First-principles data

TiCo7Al8 (space group Fd-3m), far pair by BEEF-vdW (remark: doubtful: it includes the strain energy of another functional's geometry) => pair binding energy (negative = bound) 0.512 eV
Mg2SnSiP4 (space group I-4), (100) surface, 8.7 Å film by N12-SX => electron affinity χ 3.52 eV
HgGeSb2 (space group I-42d, No. 122), (110) surface plane, film 9.0 angstroms in thickness by HSE06 => theoretical smallest direct gap 0.738 eV
Ti2InN (space group P63/mmc, No. 194), substitutional Cd impurity at the In site, substituted fraction x = 1/8 by r2SCAN+SOC => energy of substitution 0.26 eV
AuAl (space group P4/nmm), (110) surface, 10.0 Å film by r2SCAN+SOC => γ_surf 0.54 J/m²
SrMg2H6 (space group P-31m, No. 162), substitutional Au impurity at the Mg site, substituted fraction x = 1/6 by AM05 => net μ_spin per cell 1 Bohr magnetons, largest atomic spin magnetic moment 0.219 Bohr magnetons
Hf2Ti3Nb3C4 (space group P3m1, No. 156), substitutional P impurity at the C site (site 3 of 4), substituted fraction x = 1/16 by r²SCAN => lattice parameter along the a axis 3.136 Å, length of lattice vector c 20.08 Å, avg. dopant–NN distance (6 neighbors) 2.329 Å, change in average atomic volume 1.644 %
wolframite-type InVO4 (space group P2/c, No. 13), substitutional Pb impurity at the In site, substituted fraction x = 1/4 by LAK => theoretical maximum bandgap in the neighbourhood of the Fermi energy 1.068 eV, theoretical energy separation between the highest filled and lowest empty states 0.000 eV